crystal, space group, system, functional, "r_min(I–Mg), charge state q = -1 [angstrom]", off-centre displacement of the I atom at charge -1 [angstrom]
ordered Mg₀.₇₅Cd₀.₂₅Te, "P4̄3m, cubic", "Te-site I (I_Te), alloy with ordered site occupancies", DD-RSH-CAM, 2.77, 0.58